Calculated properties

compound & space group & case & theory & remark & result \\
\hline
Sn$_{4}$AgAu$_{2}$Co & P2/m, No. 10 & uniaxially strained by +1% along [010] & vdW-DF-C09 & - & electronic density of states near the Fermi level (within about 0.2 eV) 0.580 states/eV per atom; maximum site-projected spin moment 0.000 μB \\
Pb2MgSn2Te5 & P4mm & on the lattice of Pb2CdSn2Te5 & PBEsol & doubtful & electronic density of states near the Fermi level (within about 0.2 eV) 0.289 states/eV per atom \\
hexagonal Na3P & P63/mmc & - & PET-OMat-S (machine-learned potential) & - & elastic stiffness constant C$_{44}$ 10.71 GPa; Poisson's ratio (Voigt–Reuss–Hill average) 0.250; speed of sound (longitudinal, polycrystalline) 4.953 km s⁻¹; polycrystalline transverse sound velocity 2.858 km s⁻¹; θ$_{D}$ from the mean sound velocity 329.1 K \\
ZnCu$_{3}$SSe$_{3}$ & Pm, No. 6 & - & PET-OMat-S (machine-learned potential) & - & arithmetic mean of the Voigt and Reuss shear moduli 13.50 GPa; Young's modulus E in the Hill approximation 37.96 GPa \\
ordered WS$_{1.5}$Se$_{0.5}$ & - & 2D sheet, uniaxial ε = +3% along the shortest lattice translation & GFN1-xTB (tight binding) & - & electron effective mass m* 0.39 m0 \\
Pb$_{4}$CsAs$_{3}$ & P4/mmm, No. 123 & - & PBE & - & volume per atom 36.6 Å³/atom \\
SnNbS$_{4}$ & - & 2D sheet & PBEsol & - & E$_{vac}$ − E$_{F}$ 5.69 eV \\
LiAlBr4 & - & two-dimensional structure & HSE06 & - & electron affinity (EA) 3.32 eV \\